Relaxed structures from a DFT study of these cases:
- (cyclopentadienyl)trimethoxohafnium adsorbed on a full inhibitor layer of acetic acid (bound by AcOH → C2H3O2* + ½ H2; 6.7 per nm²) on bare Cu(111)
- the reaction HfCp(OMe)3 → Hf(C5H5)(OMe)2* + OMe* (HfCp(OMe)3 = (cyclopentadienyl)trimethoxohafnium) at a full inhibitor layer of acetic acid (bound by AcOH → C2H3O2* + ½ H2; 6.7 per nm²) on bare Cu(111)
- the reaction [C2H3O2]* + HfCp(OMe)3 → OMe* + [C2H3O2]Hf(C5H5)(OMe)2* (HfCp(OMe)3 = (cyclopentadienyl)trimethoxohafnium) at a full inhibitor layer of acetic acid (bound by AcOH → C2H3O2* + ½ H2; 6.7 per nm²) on bare Cu(111)
- (cyclopentadienyl)trimethoxohafnium adsorbed on a full inhibitor layer of acetic acid (bound by AcOH → C2H3O2* + ½ H2; 6.7 per nm²), less one molecule per cell, on bare Cu(111)
- the reaction HfCp(OMe)3 → Hf(C5H5)(OMe)2* + OMe* (HfCp(OMe)3 = (cyclopentadienyl)trimethoxohafnium) at a full inhibitor layer of acetic acid (bound by AcOH → C2H3O2* + ½ H2; 6.7 per nm²), less one molecule per cell, on bare Cu(111)
- the reaction [C2H3O2]* + HfCp(OMe)3 → OMe* + [C2H3O2]Hf(C5H5)(OMe)2* (HfCp(OMe)3 = (cyclopentadienyl)trimethoxohafnium) at a full inhibitor layer of acetic acid (bound by AcOH → C2H3O2* + ½ H2; 6.7 per nm²), less one molecule per cell, on bare Cu(111)

They can include metastable forms and reference structures, such as a clean host or a free molecule. Learned potentials proposed many of the starting structures, and made any amorphous part.

A slab (C26Cu108H41HfO21), relaxed in r2SCAN+rVV10 with the first 54 atoms held:
197
Lattice="13.0813 0 0 -6.5407 11.3288 0 0 0 27.5" pbc="T T F"
Cu 2.907 0 6
Cu 7.267 0 6
Cu 11.628 0 6
Cu 0.727 1.259 6
Cu 5.087 1.259 6
Cu 9.448 1.259 6
Cu -1.454 2.518 6
Cu 2.907 2.518 6
Cu 7.267 2.518 6
Cu 0.727 3.776 6
Cu 5.087 3.776 6
Cu 9.448 3.776 6
Cu -1.454 5.035 6
Cu 2.907 5.035 6
Cu 7.267 5.035 6
Cu -3.634 6.294 6
Cu 0.727 6.294 6
Cu 5.087 6.294 6
Cu -1.454 7.553 6
Cu 2.907 7.553 6
Cu 7.267 7.553 6
Cu -3.634 8.811 6
Cu 0.727 8.811 6
Cu 5.087 8.811 6
Cu -5.814 10.07 6
Cu -1.453 10.07 6
Cu 2.907 10.07 6
Cu 1.454 0 8.055
Cu 5.814 0 8.055
Cu 10.174 0 8.055
Cu -0.727 1.259 8.055
Cu 3.634 1.259 8.055
Cu 7.994 1.259 8.055
Cu 1.454 2.518 8.055
Cu 5.814 2.518 8.055
Cu 10.174 2.518 8.055
Cu -0.727 3.776 8.055
Cu 3.634 3.776 8.055
Cu 7.994 3.776 8.055
Cu -2.907 5.035 8.055
Cu 1.454 5.035 8.055
Cu 5.814 5.035 8.055
Cu -0.727 6.294 8.055
Cu 3.634 6.294 8.055
Cu 7.994 6.294 8.055
Cu -2.907 7.553 8.055
Cu 1.454 7.553 8.055
Cu 5.814 7.553 8.055
Cu -5.087 8.811 8.055
Cu -0.727 8.811 8.055
Cu 3.634 8.811 8.055
Cu -2.907 10.07 8.055
Cu 1.454 10.07 8.055
Cu 5.814 10.07 8.055
Cu 2.16 1.228 10.132
Cu 10.894 1.234 10.064
Cu 6.531 1.262 10.072
Cu 0.008 2.476 10.078
Cu 4.341 2.494 10.132
Cu 8.702 2.51 10.064
Cu 2.192 3.758 10.095
Cu 6.492 3.78 10.129
Cu 10.885 3.76 10.079
Cu -0.006 5.031 10.075
Cu 8.672 5.015 10.092
Cu -2.197 6.287 10.069
Cu -0.001 7.532 10.081
Cu 8.686 7.548 10.093
Cu -2.185 8.793 10.096
Cu 2.196 8.782 10.098
Cu -4.371 10.048 10.138
Cu 4.348 10.033 10.139
Cu 0.005 10.059 10.064
Cu -2.177 11.303 10.096
Cu 2.175 11.294 10.106
Cu 6.545 11.309 10.137
Cu 4.348 5.034 10.169
Cu 2.176 6.273 10.164
Cu 6.522 6.305 10.161
Cu 4.359 7.532 10.19
Cu 6.532 8.798 10.168
Cu 9.435 1.245 12.044
Cu 0.683 3.79 12.037
Cu 0.722 8.789 12.041
Cu 7.26 0.024 12.077
Cu 5.112 1.234 12.12
Cu 2.857 2.48 12.147
Cu 7.261 2.529 12.079
Cu -1.479 2.585 12.054
Cu 9.466 3.788 12.107
Cu -1.486 5.007 12.098
Cu 9.452 6.241 12.051
Cu -1.463 7.477 12.098
Cu -3.58 8.757 12.117
Cu -1.397 9.985 12.092
Cu -3.56 11.284 12.118
Cu 5.002 11.274 12.096
Cu 0.746 1.281 12.242
Cu 5.03 3.712 12.209
Cu 2.839 4.995 12.203
Cu 7.249 5.013 12.152
Cu 0.668 6.243 12.17
Cu 5.071 6.277 12.248
Cu 2.859 7.536 12.195
Cu 7.321 7.548 12.226
Cu 5.092 8.812 12.22
Cu -5.785 10.094 12.193
Cu 2.829 10.074 12.204
O 12.078 1.285 13.432
O 8.746 2.671 13.699
O 6.316 0.7 13.863
O -0.301 6.976 13.875
O -3.296 8.464 14.041
O -0.867 9.9 14.027
O 3.271 0.128 14.063
O 1.86 1.862 14.09
O 4.583 3.392 14.146
O 7.162 4.942 14.098
O 2.618 7.735 14.123
O 2.762 4.712 14.156
O 5.322 6.216 14.213
O 7.721 7.629 14.203
O 5.198 9.196 14.157
O 2.463 9.979 14.184
O -5.946 10.324 14.178
C -0.587 11.007 14.539
C 2.541 0.956 14.663
C 3.675 4.061 14.728
C 6.314 5.641 14.728
C -4.298 8.075 14.705
C 2.574 8.839 14.725
C 6.132 9.804 14.74
C 11.859 1.495 14.801
C 8.812 3.116 14.894
H -1.25 2.577 14.985
C -0.853 6.628 14.962
H 10.904 1.057 15.116
O -1.369 5.487 15.132
O 9.735 3.911 15.219
H -0.403 1.071 15.385
H 6.817 2.654 15.381
H -1.565 8.444 15.657
H 0.817 3.3 15.82
C 7.795 2.617 15.86
C -0.907 7.665 16.038
C -0.64 11.137 16.035
H 8.026 1.569 16.062
C 2.526 0.86 16.163
C 3.695 4.091 16.232
C 6.52 5.747 16.216
C -4.18 8.142 16.202
H 0.073 8.123 16.151
C 2.696 8.765 16.226
C 6.01 9.927 16.242
H 5.742 0.844 16.325
H 7.585 5.826 16.43
H 3.73 8.497 16.44
H -1.423 10.5 16.44
H 0.319 10.806 16.442
H 3.438 1.318 16.549
H -3.601 9.019 16.488
H 5.095 10.47 16.482
H -4.009 11.14 16.451
H 1.677 1.375 16.598
H 4.531 3.518 16.625
H 2.763 3.698 16.628
H 3.765 5.132 16.552
H 5.974 6.599 16.616
H -3.646 7.256 16.555
H 2.074 7.965 16.624
H 6.157 4.842 16.699
H 0.841 5.801 16.704
H 7.924 8.161 16.673
H 5.917 8.931 16.674
H 2.461 9.715 16.705
H 6.867 10.438 16.674
H 7.831 3.174 16.791
C 0.443 3.625 16.782
Hf -1.986 4.211 16.826
H -1.275 7.268 16.981
C 0.439 4.962 17.249
H 10.114 0.58 17.467
O 10.156 2.63 17.5
H -0.299 1.754 17.739
C -0.132 2.82 17.791
O -3.011 5.55 17.77
C 10.047 1.425 18.167
C -0.157 4.985 18.522
H 9.078 1.35 18.677
H 10.834 1.294 18.925
C -0.522 3.663 18.858
H 8.865 6.732 18.923
C 9.534 5.869 19.017
H -0.337 5.864 19.123
H 8.958 5.029 19.423
H -2.758 6.125 19.735
H -1.033 3.351 19.758

A slab (C26Cu108H41HfO21), relaxed in r2SCAN+rVV10 with the first 54 atoms held:
197
Lattice="13.0813 0 0 -6.5407 11.3288 0 0 0 27.5" pbc="T T F"
Cu 2.907 0 6
Cu 7.267 0 6
Cu 11.628 0 6
Cu 0.727 1.259 6
Cu 5.087 1.259 6
Cu 9.448 1.259 6
Cu -1.454 2.518 6
Cu 2.907 2.518 6
Cu 7.267 2.518 6
Cu 0.727 3.776 6
Cu 5.087 3.776 6
Cu 9.448 3.776 6
Cu -1.454 5.035 6
Cu 2.907 5.035 6
Cu 7.267 5.035 6
Cu -3.634 6.294 6
Cu 0.727 6.294 6
Cu 5.087 6.294 6
Cu -1.454 7.553 6
Cu 2.907 7.553 6
Cu 7.267 7.553 6
Cu -3.634 8.811 6
Cu 0.727 8.811 6
Cu 5.087 8.811 6
Cu -5.814 10.07 6
Cu -1.453 10.07 6
Cu 2.907 10.07 6
Cu 1.454 0 8.055
Cu 5.814 0 8.055
Cu 10.174 0 8.055
Cu -0.727 1.259 8.055
Cu 3.634 1.259 8.055
Cu 7.994 1.259 8.055
Cu 1.454 2.518 8.055
Cu 5.814 2.518 8.055
Cu 10.174 2.518 8.055
Cu -0.727 3.776 8.055
Cu 3.634 3.776 8.055
Cu 7.994 3.776 8.055
Cu -2.907 5.035 8.055
Cu 1.454 5.035 8.055
Cu 5.814 5.035 8.055
Cu -0.727 6.294 8.055
Cu 3.634 6.294 8.055
Cu 7.994 6.294 8.055
Cu -2.907 7.553 8.055
Cu 1.454 7.553 8.055
Cu 5.814 7.553 8.055
Cu -5.087 8.811 8.055
Cu -0.727 8.811 8.055
Cu 3.634 8.811 8.055
Cu -2.907 10.07 8.055
Cu 1.454 10.07 8.055
Cu 5.814 10.07 8.055
Cu -0.012 7.533 10.037
Cu 2.187 1.245 10.149
Cu 10.906 1.238 10.072
Cu 6.523 1.262 10.1
Cu 0.003 2.489 10.124
Cu 8.729 2.497 10.106
Cu 2.181 3.731 10.082
Cu 6.545 3.751 10.093
Cu 10.89 3.759 10.141
Cu -0.022 4.997 10.088
Cu 4.35 5.004 10.1
Cu 8.699 5.021 10.131
Cu -2.203 6.254 10.088
Cu 2.181 6.283 10.076
Cu 6.506 6.28 10.127
Cu 4.335 7.539 10.136
Cu 8.682 7.542 10.096
Cu -2.218 8.81 10.094
Cu 2.185 8.807 10.081
Cu 4.352 10.048 10.119
Cu -0.034 10.061 10.061
Cu 2.186 11.317 10.088
Cu 6.553 11.298 10.138
Cu 4.359 2.489 10.158
Cu 6.529 8.786 10.156
Cu -4.385 10.056 10.167
Cu -2.202 11.312 10.151
Cu 0.67 6.31 12.027
Cu -1.431 7.516 12.018
Cu 0.675 8.786 12.023
Cu 0.721 11.294 12.037
Cu 9.439 1.217 12.115
Cu 7.309 2.443 12.137
Cu -1.436 2.529 12.128
Cu 5.134 3.739 12.124
Cu 0.729 3.757 12.101
Cu 2.863 5.032 12.054
Cu 7.238 5.007 12.139
Cu 4.967 6.282 12.149
Cu 9.451 6.282 12.107
Cu -3.641 8.762 12.137
Cu 2.832 10.058 12.15
Cu 5.103 11.261 12.105
Cu 5.138 1.206 12.2
Cu 0.753 1.259 12.173
Cu 2.982 2.522 12.217
Cu 9.448 3.813 12.169
Cu -1.445 5.032 12.208
Cu 7.207 7.464 12.187
Cu 2.797 7.552 12.168
Cu 5.027 8.783 12.154
Cu -1.444 9.995 12.161
Cu 7.248 10.004 12.242
Cu -3.636 11.29 12.201
O 10.966 1.2 13.443
O 8.58 3.05 13.824
O 1.624 4.649 13.763
O 6.094 4.299 13.886
O -3.489 7.49 13.851
O 5.423 0.923 14.135
O 0.902 1.363 14.127
O 4.69 6.02 14.121
O 2.293 7.804 14.089
O 4.979 8.924 14.1
O -1.2 10.008 14.121
O 2.39 10.049 14.101
O 2.746 0.085 14.158
O 3.15 3.091 14.246
O -1.465 4.717 14.186
O 7.43 7.09 14.219
O 6.995 9.883 14.233
H -1.249 7.434 14.503
C 2.339 3.974 14.592
C 5.427 5.132 14.599
C 8.584 7.336 14.63
C 1.819 0.725 14.718
H 0.342 6.689 14.726
C 2.307 8.924 14.671
C 5.956 9.385 14.744
C -1.173 11.128 14.705
C 11.012 1.191 14.864
C 8.522 3.202 15.09
C -0.665 6.77 15.145
H 10.162 0.621 15.247
H 11.946 0.731 15.195
H 10.979 2.216 15.232
C -1.286 5.41 15.204
H 6.654 2.269 15.353
H 8.025 1.243 15.707
O 9.183 4.095 15.68
C 7.633 2.256 15.83
C 2.123 4.32 16.036
C 5.562 4.997 16.083
H -0.61 7.209 16.141
C -4.244 7.518 16.096
C 1.838 0.767 16.223
H 2.216 5.402 16.152
C 2.178 8.905 16.171
C 5.846 9.316 16.245
C -1.17 11.101 16.212
H 1.097 4.046 16.295
H -3.221 7.235 16.345
H -4.357 8.586 16.305
H 5.223 4.002 16.38
O -1.574 4.978 16.381
H 6.616 5.068 16.359
H 1.153 8.63 16.429
H 2.629 1.454 16.528
H 5.871 8.264 16.537
H 5.103 0.744 16.621
H 0.886 1.116 16.62
H 4.979 5.76 16.594
H 2.843 8.145 16.582
H 4.882 9.723 16.553
H 2.404 9.882 16.595
H -1.857 10.332 16.561
H -0.166 10.838 16.555
H -4.456 11.111 16.617
H 2.821 3.803 16.688
H 8.125 6.953 16.693
H 6.652 9.855 16.736
H 7.57 2.509 16.885
O 9.991 2.273 17.642
Hf 10.078 4.2 17.697
H 10.718 0.374 17.891
H 8.953 0.546 17.991
O 8.254 4.84 18.065
C 9.908 1.026 18.242
H 0.079 4.273 18.539
H -1.189 6.632 18.682
H 6.365 4.803 18.853
C 7.341 5.275 19.019
H 7.196 6.363 18.958
C -0.847 4.461 19.058
C -1.52 5.709 19.133
H 9.971 1.09 19.336
C -1.615 3.514 19.757
H -1.377 2.467 19.864
C -2.703 5.521 19.868
H 7.656 5.036 20.043
H -3.44 6.279 20.083
C 10.302 4.154 20.237
H 9.503 3.687 20.794

A slab (C18Cu108H27O18), relaxed in r2SCAN+rVV10 with the first 54 atoms held:
171
Lattice="13.0813 0 0 -6.5407 11.3288 0 0 0 25" pbc="T T F"
Cu 2.907 0 6
Cu 7.267 0 6
Cu 11.628 0 6
Cu 0.727 1.259 6
Cu 5.087 1.259 6
Cu 9.448 1.259 6
Cu -1.454 2.518 6
Cu 2.907 2.518 6
Cu 7.267 2.518 6
Cu 0.727 3.776 6
Cu 5.087 3.776 6
Cu 9.448 3.776 6
Cu -1.454 5.035 6
Cu 2.907 5.035 6
Cu 7.267 5.035 6
Cu -3.634 6.294 6
Cu 0.727 6.294 6
Cu 5.087 6.294 6
Cu -1.454 7.553 6
Cu 2.907 7.553 6
Cu 7.267 7.553 6
Cu -3.634 8.811 6
Cu 0.727 8.811 6
Cu 5.087 8.811 6
Cu -5.814 10.07 6
Cu -1.453 10.07 6
Cu 2.907 10.07 6
Cu 1.454 0 8.056
Cu 5.814 0 8.056
Cu 10.174 0 8.056
Cu -0.727 1.259 8.056
Cu 3.634 1.259 8.056
Cu 7.994 1.259 8.056
Cu 1.454 2.518 8.056
Cu 5.814 2.518 8.056
Cu 10.174 2.518 8.056
Cu -0.727 3.776 8.056
Cu 3.634 3.776 8.056
Cu 7.994 3.776 8.056
Cu -2.907 5.035 8.056
Cu 1.454 5.035 8.056
Cu 5.814 5.035 8.056
Cu -0.727 6.294 8.056
Cu 3.634 6.294 8.056
Cu 7.994 6.294 8.056
Cu -2.907 7.553 8.056
Cu 1.454 7.553 8.056
Cu 5.814 7.553 8.056
Cu -5.087 8.811 8.056
Cu -0.727 8.811 8.056
Cu 3.634 8.811 8.056
Cu -2.907 10.07 8.056
Cu 1.454 10.07 8.056
Cu 5.814 10.07 8.056
Cu -0.014 7.539 10.05
Cu 2.188 1.244 10.148
Cu 6.526 1.254 10.086
Cu 10.903 1.255 10.11
Cu 0.008 2.495 10.132
Cu 4.36 2.488 10.144
Cu 8.724 2.499 10.07
Cu 2.171 3.732 10.101
Cu 6.543 3.756 10.08
Cu 10.897 3.757 10.095
Cu 0.001 4.994 10.083
Cu 4.35 5.013 10.101
Cu 8.703 5.037 10.116
Cu -2.198 6.267 10.089
Cu 2.182 6.289 10.078
Cu 6.51 6.287 10.128
Cu 8.682 7.55 10.1
Cu -2.216 8.816 10.105
Cu 2.183 8.808 10.091
Cu 4.341 10.036 10.111
Cu -0.032 10.06 10.069
Cu -6.523 11.305 10.121
Cu 2.188 11.312 10.098
Cu 4.339 7.535 10.156
Cu 6.523 8.795 10.159
Cu -4.386 10.056 10.177
Cu -2.202 11.313 10.151
Cu 0.668 6.315 12.041
Cu 0.682 8.786 12.041
Cu 0.722 11.29 12.044
Cu 9.471 1.214 12.139
Cu 7.298 2.449 12.083
Cu 5.128 3.74 12.104
Cu 9.447 3.808 12.085
Cu 2.867 5.04 12.056
Cu 7.256 5.011 12.127
Cu -1.469 5.072 12.121
Cu 9.45 6.279 12.12
Cu -1.433 7.522 12.054
Cu 5.068 11.308 12.073
Cu 0.734 1.238 12.166
Cu 5.146 1.208 12.187
Cu 11.617 2.43 12.155
Cu 2.986 2.503 12.202
Cu 0.747 3.765 12.157
Cu 4.98 6.28 12.182
Cu 7.211 7.481 12.185
Cu 2.807 7.555 12.171
Cu -3.647 8.767 12.155
Cu 5.021 8.802 12.169
Cu -1.439 9.997 12.175
Cu 7.222 10.025 12.24
Cu 2.853 10.085 12.19
Cu -3.626 11.288 12.204
O 8.817 2.629 13.591
O -1.118 3.771 13.586
O 6.242 4.229 13.802
O 1.787 4.645 13.795
O -3.449 7.543 13.858
O 2.781 0.096 14.15
O 5.628 0.97 14.101
O 0.942 1.384 14.094
O 2.263 7.748 14.073
O 4.978 8.909 14.113
O 2.325 9.996 14.121
O -1.16 10.064 14.126
O 3.284 3.039 14.195
O 4.839 5.93 14.166
O 7.458 7.161 14.183
O 6.965 9.933 14.211
C 2.518 3.945 14.588
C 5.615 5.045 14.58
C 8.611 7.368 14.619
C 1.844 0.738 14.7
C 2.237 8.861 14.672
C 5.938 9.428 14.741
C -1.046 11.186 14.692
C 8.798 3.195 14.793
C -1.16 3.868 14.924
O 9.036 4.381 14.946
H -1.812 5.892 14.984
H -0.064 5.697 15.061
C -1.013 5.283 15.413
O -1.305 2.903 15.639
H 7.415 1.916 15.723
H 9.087 1.37 15.834
C 8.442 2.248 15.894
C 2.395 4.276 16.044
C 5.87 4.873 16.043
C -4.219 7.425 16.093
C 1.824 0.772 16.201
H 6.939 5.017 16.213
H 2.425 5.359 16.162
C 2.046 8.812 16.164
C 5.81 9.47 16.239
C -1.025 11.198 16.196
H 5.633 3.845 16.326
H -3.693 8.353 16.32
H 1.42 3.924 16.391
H -3.571 6.59 16.363
H 1.02 8.497 16.37
H 2.607 1.455 16.535
H -1.064 5.313 16.5
H 5.107 10.267 16.496
H 0.007 11.063 16.53
H 5.153 0.824 16.573
H 0.859 1.119 16.564
H 3.179 3.799 16.627
H 5.286 5.579 16.629
H 2.717 8.065 16.587
H 5.396 8.528 16.595
H 2.227 9.785 16.616
H -1.622 10.375 16.585
H -4.479 11.112 16.592
H 7.931 7.363 16.651
H 6.764 9.678 16.715
H 8.539 2.727 16.865
